Q: What does r2SCAN+rVV10//rev-vdW-DF2 give for the reaction HCOOH* → COOH* + H* on Ir(111) precovered with 1.9 hfac per nm² (1.61 nm² cell, hfac: hexafluoroacetylacetonate) (remark: the same calculation in rev-vdW-DF2 missed its lab check on clean surfaces' barriers; the clean surface's cell may differ in width)?
A: The energy of the transition state less that on the clean surface, both relative to the gas is -0.04 eV.

Q: What does rev-vdW-DF2 give for the reaction Ru(hfac)2(CO)2* → Ru(hfac)(CO)2* + hfac* on Ru(0001) precovered with 15.7 Zn per nm² (1.59 nm² cell, hfac: hexafluoroacetylacetonate) (remark: this method missed its lab check on clean surfaces' barriers; the clean surface was searched harder than the layer; DFT didn't follow the whole path; it binds differently on the clean surface; the clean surface's value is doubtful)?
A: The energy of the transition state less that on the clean surface, both relative to the gas is 2.95 eV.

Task: estimate the r2SCAN+rVV10//rev-vdW-DF2 result for the reaction Rh(CH2CHCH2)3* → Rh(CH2CHCH2)2(CH2CHCH)* + H* on Rh(111) precovered with 12.7 H per nm² (1.57 nm² cell) (remark: the same calculation in rev-vdW-DF2 missed its lab check on clean surfaces' barriers; the clean surface was searched harder than the layer; the slab's lower magnetic state isn't used; it binds differently on the clean surface).
Answer: energy of the transition state less that on the clean surface, both relative to the gas 0.20 eV

Task: estimate the r2SCAN+rVV10//rev-vdW-DF2 result for the reaction CH3CH2OH* → CH3CHOH* + H* on Mo(110) precovered with 1.7 PhEt per nm² (1.75 nm² cell, PhEt: ethylbenzene) (remark: the same calculation in rev-vdW-DF2 missed its lab check on clean surfaces' barriers; the search may have missed a lower arrangement of the layer; the clean surface's cell may differ in width).
Answer: energy of the transition state less that on the clean surface, both relative to the gas 0.21 eV

Task: estimate the rev-vdW-DF2 result for the reaction Al(CH3)3* → Al(CH3)2* + CH3* on Al-terminated γ-TiAl(110) precovered with 8.8 Cl per nm² (1.37 nm² cell) (remark: this method missed its lab check on clean surfaces' barriers; the layer has a lower arrangement that the search missed; the surface itself rearranges; counts from the reactant's rearranged layer; the search may have missed a lower arrangement of the layer; may include a further rebuilding of the surface; the layer is metastable; it binds differently on the clean surface).
Answer: energy of the transition state less that on the clean surface, both relative to the gas 0.61 eV

Task: estimate the optB88-vdW//rev-vdW-DF2 result for the reaction H2* + O* → OH* + H* on Si-terminated Mo3Si(110) precovered with 14.8 Si per nm² (in-plane cell area 1.35 nm²) (remark: the same calculation in rev-vdW-DF2 missed its lab check on clean surfaces' barriers; the layer has a lower arrangement that the search missed; the barrier may be too high, as the path starts above the reactants' lowest state; the surface itself rearranges; a lower path, on which other bonds change too, may exist; it binds differently on the clean surface).
Answer: energy of the transition state less that on the clean surface, both relative to the gas 0.64 eV

Task: estimate the RPBE//rev-vdW-DF2 result for SiH3Cl* → SiH2Cl* + H*, Co/Si-terminated CoSi(100), 2.6 acac nm⁻² precoverage (1.56 nm² cell, acac: acetylacetonate) (remark: the barrier may be too high, as the path starts above the reactants' lowest state; the clean surface's cell may differ in width).
Answer: energy of the transition state less that on the clean surface, both relative to the gas 1.30 eV

Q: What does r2SCAN+rVV10//rev-vdW-DF2 give for SiH3Cl* → SiH3* + Cl* on Ni/Si-terminated NiSi(111) with 6.9 Cl per nm² already adsorbed (in-plane cell area 1.16 nm²) (remark: the same calculation in rev-vdW-DF2 missed its lab check on clean surfaces' barriers; the surface itself rearranges; the layer rearranges into a higher form than its reference, and a lower one may exist; the clean surface was searched harder than the layer; DFT didn't follow the whole path; it binds differently on the clean surface)?
A: The energy of the transition state less that on the clean surface, both relative to the gas is 0.91 eV.

Q: What does rev-vdW-DF2 give for Cl transfer to the surface (Al(CH3)2Cl* → Al(CH3)2* + Cl*) on the Al-terminated RuAl(100) slab with a preadsorbed F layer of 13.0 atoms nm⁻² (in-plane cell area 1.07 nm²) (remark: this method missed its lab check on clean surfaces' barriers; the layer rearranges into a higher form than its reference, and a lower one may exist; it binds differently on the clean surface)?
A: The energy of the transition state less that on the clean surface, both relative to the gas is 0.13 eV.

Q: What does RPBE//rev-vdW-DF2 give for the reaction Co(acac)2* + H* → Co(acac)* + Hacac* on Si-terminated CoSi2(111) precovered with 8.1 H per nm² (1.49 nm² cell, Hacac: acetylacetone (enol), acac: acetylacetonate) (remark: the layer has a lower arrangement that the search missed; the barrier may be too high, as the path starts above the reactants' lowest state; DFT didn't follow the whole path; the clean surface's cell may differ in width; the clean surface's value is doubtful)?
A: The energy of the transition state less that on the clean surface, both relative to the gas is 0.55 eV.